First-principles data

DFT-r2SCAN run on Ba₂GeSiN₄ (space group Cmc2₁) finished: net magnetic moment = 0.00 μB/atom
rev-vdW-DF2 run on MoTeSe (space group P2₁/c) finished: net magnetic moment = 0.00 μB/atom
DFT-r2SCAN run on Dy₄OsIn (space group F4̄3m) finished: mean energy of a set of vacancies = 1.43 eV
DFT-PBEsol run on Pt11Ge6 (space group P-4m2), (102) surface finished: surface energy = 1.25 J/m2
DFT-r2SCAN run on Mg₂Zr₆N₉ (space group Cmc2₁) finished: bulk modulus = 211 GPa
DFT-r2SCAN run on Ag₇Nb₈O₂₄ (space group R3) finished: net magnetic moment = 0.03 μB/atom
DFT-r2SCAN run on ZnAlCrSe₄ (space group Imma) finished: volume = 21.0 Å³/atom
DFT-r2SCAN run on SiO₂(310) (space group Im3̄m) (remark: may be polar) finished: surface energy = 1.11 J/m2; vs expt.: SiO2 (amorphous): mean surface energy = 0.259 J/m² (296 K, heat of solution)